Relaxed structures from a DFT study of the reaction Al(CH3)3* → Al(CH3)2* + CH3* on Al/Sc-terminated Al3Sc(111) precovered with 2.5 (MeCp) per nm²

They can include metastable forms and reference structures, such as a clean host or a free molecule. Learned potentials proposed many of the starting structures, and made any amorphous part.

A slab (Al84C30H35Sc28), relaxed in rev-vdW-DF2 with the first 56 atoms held:
177
Lattice="15.3199 0 0 -7.66 13.2674 0 0 0 25" pbc="T T F"
Sc 0 0 6
Al 7.66 0 6
Al 2.736 0.948 6
Al 10.396 0.948 6
Sc 5.471 1.895 6
Al 13.131 1.895 6
Al 0.547 2.843 6
Al 8.207 2.843 6
Al 3.283 3.791 6
Sc 10.943 3.791 6
Al -1.641 4.738 6
Al 6.019 4.738 6
Sc 1.094 5.686 6
Al 8.754 5.686 6
Al -3.83 6.634 6
Al 3.83 6.634 6
Al -1.094 7.581 6
Sc 6.566 7.581 6
Al 1.641 8.529 6
Al 9.301 8.529 6
Sc -3.283 9.477 6
Al 4.377 9.477 6
Al -0.547 10.424 6
Al 7.113 10.424 6
Al -5.471 11.372 6
Sc 2.189 11.372 6
Al -2.736 12.32 6
Al 4.924 12.32 6
Al 6.019 0.316 8.364
Al 13.678 0.316 8.364
Al 1.094 1.264 8.364
Sc 8.754 1.264 8.364
Al 3.83 2.211 8.364
Al 11.49 2.211 8.364
Sc -1.094 3.159 8.364
Al 6.566 3.159 8.364
Al 1.641 4.107 8.364
Al 9.301 4.107 8.364
Sc 4.377 5.054 8.364
Al 12.037 5.054 8.364
Al -0.547 6.002 8.364
Al 7.113 6.002 8.364
Al 2.189 6.95 8.364
Sc 9.848 6.95 8.364
Al -2.736 7.897 8.364
Al 4.924 7.897 8.364
Sc 0 8.845 8.364
Al 7.66 8.845 8.364
Al -4.924 9.793 8.364
Al 2.736 9.793 8.364
Al -2.189 10.74 8.364
Sc 5.471 10.74 8.364
Al 0.547 11.688 8.364
Al 8.207 11.688 8.364
Sc -4.377 12.636 8.364
Al 3.283 12.636 8.364
Sc 12.06 0.664 10.708
Al -0.531 1.6 10.723
Sc 2.189 2.525 10.723
Sc 7.665 4.402 10.705
Al 2.773 5.355 10.733
Sc -2.174 6.355 10.735
Al 0.565 7.323 10.746
Sc 3.289 8.201 10.704
Sc 8.727 10.105 10.713
Sc -1.109 12.018 10.681
Al 6.517 11.987 10.745
Al 4.38 0.637 10.829
Al 7.114 1.565 10.836
Al 9.873 2.517 10.835
Al 4.931 3.46 10.813
Al 12.578 3.503 10.844
Al -0.025 4.399 10.764
Al 10.392 5.334 10.803
Al 5.488 6.329 10.815
Al 8.194 7.251 10.835
Al -4.381 8.212 10.84
Al 5.989 9.162 10.841
Al -3.836 11.019 10.792
Al 3.8 11.093 10.787
Al -5.963 12.936 10.754
Al 1.657 12.928 10.755
Al -1.635 9.196 10.853
Al 1.126 10.137 10.857
Sc 1.118 5.691 13.029
Al -2.815 12.244 13.046
Sc -7.651 13.266 13.021
Al 10.344 0.761 13.079
Al 2.686 0.881 13.144
Al 13.294 1.89 13.067
Al 8.272 2.777 13.086
Al 3.28 3.856 13.133
Al 5.978 4.75 13.083
Al 11.404 6.538 13.064
Al 3.785 6.569 13.082
Al -0.935 7.61 13.109
Al 9.284 8.467 13.093
Al 4.218 9.659 13.08
Al -0.447 10.471 13.14
Al 7.037 10.524 13.086
Al 0.127 13.189 13.076
Al -1.544 4.767 13.173
Al 8.788 5.677 13.17
Al -5.477 11.396 13.167
Al 4.886 12.325 13.241
Al 0.576 2.845 13.289
Al 1.663 8.556 13.284
Sc 5.46 1.873 13.546
Sc 6.493 7.656 13.559
Sc -3.267 9.383 13.599
Sc 11.03 3.668 13.674
Sc 2.121 11.348 14.4
H 11.433 0.966 15.472
H -3.473 6.763 15.527
C 5.496 0.514 15.64
C 11.373 2.046 15.596
H 13.536 2.637 15.596
C 12.487 2.926 15.645
H 4.043 7.093 15.641
C 5.075 7.442 15.625
C -3.323 7.838 15.576
H -1.089 8.006 15.636
C -2.062 8.496 15.619
C 5.484 8.807 15.614
H 4.828 9.672 15.598
H -2.153 12.696 15.613
H 7.669 1.028 15.701
C 6.635 1.359 15.693
H 8.597 10.211 15.688
C 4.34 1.335 15.783
C 6.178 2.696 15.847
C 6.241 6.653 15.835
C -4.329 8.806 15.847
C 6.886 8.872 15.837
H 3.315 0.985 15.893
C 4.756 2.682 15.942
C 10.21 2.802 15.91
H 4.129 4.763 15.938
C 7.347 7.532 15.946
C -2.309 9.868 15.913
H -4.968 11.837 15.94
H 9.201 2.415 16.032
H 6.821 3.561 16.001
C 12.004 4.22 15.983
H 6.266 5.577 15.973
H 9.935 8.595 15.982
H 7.062 11.011 16.037
C -3.704 10.057 16.094
H -1.546 10.613 16.112
H 2.817 3.596 16.184
C 10.599 4.138 16.179
H -2.683 5.077 16.203
H 8.362 7.236 16.177
C 7.646 10.101 16.229
H 5.097 12.253 16.214
C 3.876 3.802 16.405
H 8.687 5.093 16.42
H 0.482 9.504 16.38
H -0.204 12.133 16.405
C 1.155 10.353 16.46
C 0.798 11.722 16.464
H 10.08 6.185 16.637
C 2.561 10.272 16.629
C 1.985 12.482 16.627
H 9.7 0.293 16.741
H 3.124 9.348 16.731
C -4.362 11.275 16.672
C 3.085 11.589 16.75
C 9.713 5.165 16.804
H -3.614 11.964 17.085
C 4.494 11.975 17.098
H 7.878 10.069 17.309
H 3.974 3.924 17.498
H -5.034 10.984 17.495
H 5.012 11.148 17.604
H 4.499 12.843 17.774
H 9.67 5.01 17.896
